Computed values

Calculations on CuAlHfSe4 in I-4 with r2SCAN+rVV10 yield a net magnetic moment of 0.00 μB per atom.
With r2SCAN+rVV10, we obtain for PbLi2Cl6 in No. 12 a net magnetic moment of 0.00 μB per atom.